Calculated properties

1. Os$_2$O$_5$ [C2/c]: a study of an altermagnet's splitting in HSE06 (with r²SCAN's k-mesh correction) average altermagnetic splitting ⟨ΔE⟩ from HSE06 0.091 eV
2. Li$_2$Cu$_2$F$_7$ [Cc]: a study of an altermagnet's splitting in HSE06 (with r²SCAN's k-mesh correction) (remark: from a coarse k-mesh) average altermagnetic splitting ⟨ΔE⟩ from HSE06 0.227 eV
3. K$_2$NbH$_6$ [P$\bar{6}$2m]: a test of r²SCAN's magnetic order (no splitting calculated) average altermagnetic splitting ⟨ΔE⟩ from HSE06 0.000 eV
4. CsCo$_2$O(BO$_3$) [P$\bar{6}$2c]: a test of r²SCAN's magnetic order (no splitting calculated) average altermagnetic splitting ⟨ΔE⟩ from HSE06 0.000 eV
5. Cu$_3$O$_4$ [P2$_1$/c]: a test of r²SCAN's magnetic order (no splitting calculated) average altermagnetic splitting ⟨ΔE⟩ from HSE06 0.000 eV
6. Co$_3$PdF$_{12}$ [P$\bar{1}$]: a test of r²SCAN+U's magnetic order (no splitting calculated) average altermagnetic splitting ⟨ΔE⟩ from HSE06 0.000 eV
7. Na2MnH2O [P21/c]: a test of r²SCAN's magnetic order (no splitting calculated) average altermagnetic splitting ⟨ΔE⟩ from HSE06 0.000 eV
8. LiScCl$_3$ [Fddd]: a study of an altermagnet's splitting in HSE06 (with r²SCAN's k-mesh correction) average altermagnetic splitting ⟨ΔE⟩ from HSE06 0.123 eV